Calculated properties

HfZrO4 in Pc, complex of a nitrogen-on-oxygen substitution and a nitrogen-on-oxygen substitution, polar orthorhombic phase, Hf and Zr in alternate (001) planes, charge +1, spin 1/2, on the O site with 1 Hf and 2 Zr at a mean 2.11 Å and the O site with 1 Hf and 2 Zr at a mean 2.11 Å, about C1 symmetry, nucleus: Zr with 6 O at 2.11 to 2.34 Å and 1 N at 2.19 Å, 3.03 Å from the atom with the most spin by PBEsol on HSE06 geometries (remark: the isotropic part lacks core polarization) → axial hyperfine parameter b of ⁹¹Zr (defined by A∥ = a + 2b) -8.78 MHz
baddeleyite (ZrO2), complex of a scandium-on-zirconium substitution and an oxygen monovacancy, charge 0, spin 1/2, on the O site with 3 Zr at a mean 2.09 Å, about C1 symmetry, nucleus: Zr with 7 O at 2.06 to 2.27 Å, 3.4 Å from the atom with the most spin by PBEsol on HSE06 geometries (remark: hardly checked against measurements for such a metal; the orbital term is left out, and may be large; the isotropic part lacks core polarization) → axial hyperfine parameter b of ⁹¹Zr (defined by A∥ = a + 2b) -0.40 MHz